Computed values

When [Cu(C2H4NO2)(OH)]− in water (linear, singlet, ligand bound by 1 amine N; ligand, in any protonation state: glycinate) is calculated with B3LYP-D4/C-PCM with no outer waters, the bond length from Cu to the ligand's amine N is 1.943 Å and the bond length from Cu to hydroxide is 1.859 Å. When Cu(C2H7NO)(OH)(H2O)2⁺ (aq) (square pyramidal, doublet, ligand bound by 1 alcohol OH and 1 amine N, protonated at coordinated alcohol O; ligand, in any protonation state: ethanolamine) is calculated with B3LYP-D4/C-PCM with no outer waters, the bond length from Cu to the ligand's amine N is 2.016 Å, the bond length from Cu to the ligand's alcohol OH is 2.093 Å, the bond length from Cu to hydroxide is 1.884 Å, the shortest bond length from Cu to water is 2.092 Å and the longest bond length from Cu to water is 2.329 Å. We ran B3LYP-D4/C-PCM with no outer waters on [Cu(C3H6NO2)(H2O)] dissolved in water (T-shaped, singlet, ligand bound by 1 amine N and 1 carboxyl O; ligand, in any protonation state: β-alaninate) and found that its bond length from Cu to the ligand's amine N is 1.958 Å, its bond length from Cu to the ligand's carboxyl O is 2.215 Å and its bond length from Cu to water is 1.976 Å.